Simulation summary

We ran WC on a neutral Ti-site vacancy (V_Ti) in TiNbSi4 (space group C2/m, No. 12) (36-site supercell, all Δμ = 0 relative to the elemental phases) (remark: doubtful: it includes the strain energy of another functional's geometry) and found that its E_f is 2.19 eV.
We ran PBEsol on a neutral F-site vacancy (V_F) (3-fold site) in RbIO2F2 (space group Pca21, No. 29) (supercell of 24 atoms) and found that its net spin magnetization integrated over the cell is 1 μB and its largest local spin magnetic moment μ_spin is 0.151 μB.
We ran HSE06 on the (100) facet of Nb6WRh (space group I4/mmm, No. 139) (t_film = 4.6 Å) and found that its work function Φ is 4.35 eV.
We ran r2SCAN on Hf3NbN4 (space group R-3m) and found that its V/N is 11.4 Å³/atom.
We ran PBEsol on Ag-site Mg (Mg_Ag) in AgAuGa2Se4 (space group I-4, No. 82) (on 1 of 5 sublattice sites) and found that its substitution energy E_sub is -1.20 eV.
When As-site Sn (Sn_As) in H2CuFe2As2O10 (space group P-1, No. 2) (on 1 of 4 sublattice sites) is calculated with HSE06 (remark: not the ground state; doubtful), the calculated largest E_g near the Fermi energy is 1.165 eV, the calculated energy separation between the highest filled and lowest empty states is 1.123 eV, the net spin magnetization integrated over the cell is 17 μB and the largest local spin magnetic moment μ_spin is 4.254 μB.
When the (11-20) facet of In2Ga2BAs5 (space group R3m, No. 160) (t_film = 6.0 Å) is calculated with v2-sregTM, the ionisation energy is 4.75 eV.
We ran PBEsol on the (010) facet of Al5P2As2Sb (space group Cm, No. 8) (t_film = 6.0 Å) and found that its calculated band gap is 0.21 eV.